Simulation summary

Fe3PdNi12 (space group #123); PET-OMat-S (machine-learned potential) (remark: without LO-TO splitting); highest zone-center phonon frequency: 279 cm-1
tungsten disulfide, sheet, biaxially strained in plane by -1%; DFT-HSE06; calculated smallest direct gap: 2.404 eV
Zn2PN3 (space group Cmc21), -1.2% uniaxial strain along [100]; DFT-PBEsol; volume: 10 Å³/atom
Sc3Pd2Hg (space group #123), same cell size and shape as Sc3Cu2Hg; BEEF-vdW (remark: doubtful); density of states within about 0.2 eV of the Fermi level: 0.886 states/eV per atom
lead metaborate (space group #66); r2SCAN-L; calculated smallest direct gap: 2.638 eV
Cd5SSeTe3 (space group #160); MACE-MPA-0 (machine-learned potential); shear modulus (Hill average): 12.85 GPa; Young's modulus (Hill average): 34.54 GPa; elastic constant C11: 58.15 GPa; elastic constant C12: 27.46 GPa; elastic constant C13: 23.63 GPa; elastic constant C33: 65.24 GPa
MgCd2Zn2O5 (space group #119), (001) plane strained biaxially by +1.6%; DFT-PBEsol; onset of strong absorption (10 per μm): 2.159 eV; reflectance at 589 nm: 14.36 %; refractive index at 589 nm: 2.092; extinction coefficient at 589 nm: 0.460; refractive index at 193 nm: 1.987; extinction coefficient at 193 nm: 0.641
HgGeSe (space group #31); DFT-PBEsol; lattice constant a: 3.743 Å; lattice constant b: 7.108 Å; lattice constant c: 5.560 Å; density: 7.907 g/cm³; mean distance to the nearest neighbour: 2.720 Å; shortest distance from Ge to its first shell of neighbours: 2.591 Å
In2Al3PAs4 (space group Imm2); LAK (remark: doubtful: it includes the strain energy of another functional's geometry); formation energy: -0.5 eV/atom
CsScSSe (space group R3m); SevenNet-l3i5 (machine-learned potential); elastic constant C44: 21.22 GPa; Poisson's ratio (Hill average): 0.268; longitudinal speed of sound in a polycrystal: 4.031 km/s; transverse speed of sound in a polycrystal: 2.269 km/s; elastic Debye temperature: 248.0 K
FePd6Ni2 (space group Fmmm), +1.2% biaxial strain in the (001) plane; BEEF-vdW; density of states within about 0.2 eV of the Fermi level: 0.869 states/eV per atom; spin polarisation near the Fermi level: -59.83 %; largest spin moment on one atom: 3.172 μB
W2Nb2CN (space group P3m1); MACE-MPA-0 (machine-learned potential); volume: 13 Å³/atom
Ba3Fe2SnO9 (space group #164); DFT (LDA); net magnetic moment: 0.5 μB/atom
Sc4ZrNi5 (space group #123); DFT-HSE06; density of states within about 0.2 eV of the Fermi level: 0.441 states/eV per atom
Ba3Ti2O7 (space group #44); SG4; mean electron effective mass: 0.78 m_e
SrY2Se4 (space group #10); DFT-PBEsol; transverse speed of sound in a polycrystal: 2.414 km/s; elastic Debye temperature: 258.7 K
NaAgGaBO4 (space group #82); DFT-r2SCAN; formation energy: -1.9 eV/atom
zincblende boron nitride; DFT-PBEsol; onset of strong absorption (10 per μm): 8.796 eV; reflectance at 589 nm: 13.98 %; refractive index at 589 nm: 2.194; extinction coefficient at 589 nm: 0.000; refractive index at 193 nm: 2.488; extinction coefficient at 193 nm: 0.000; vs expt.: refractive index = 2.1 (zincblende, 300 K)
PbFBr, sheet, same cell size and shape as PbFI; DFT-r2SCAN; ionization energy: 7.5 eV
1T-Gd2CCl2 (space group P-3m1); r2SCAN+D3(BJ) (remark: doubtful); hole mass (harmonic mean over directions): 1.076 m_e
ZnGaAsS (space group #160), (0001) plane strained biaxially by +1.6%; PET-MAD-S 1.6 (machine-learned potential); energy relative to the unstrained cell: 4.799 meV/atom; mean in-plane stress, positive in tension: 2.215 GPa
C14 TaCo2, (0001) plane strained biaxially by +1%; AM05; density of states within about 0.4 eV of the Fermi level: 1.438 states/eV per atom; energy relative to the unstrained cell: 4.011 meV/atom; mean in-plane stress, positive in tension: 5.087 GPa
Mg2SiGeO6 (space group #1), uniaxially strained by +0.75% along [001]; rigid-ion Morse (force field) (remark: doubtful: it relaxed to a cell whose proportions differ from the given one's by over 8%); energy relative to the unstrained cell: 0.252 meV/atom; uniaxial stress, positive in tension: 1.058 GPa
LiVRhTl (space group #216), same cell size and shape as LiTaRhTl; PET-OMat-S+D3(BJ) (machine-learned potential); longitudinal speed of sound in a polycrystal: 3.293 km/s; transverse speed of sound in a polycrystal: 1.074 km/s; elastic Debye temperature: 145.3 K